{"formula": "cyclo[C(C)CCHCHCH](ads) → CCHCHCHCC(ads) on Ru(0001)", "xc": "rev-vdW-DF2", "d(C–C) at the saddle point for the bond being cleaved [Å]": 1.97, "magnitude of the TS imaginary frequency with the slab atoms held fixed [cm-1]": 356, "Bader charge on the adsorbate in the transition state (net) [e]": -0.94, "ΔZPE‡ (forward) [eV]": -0.06}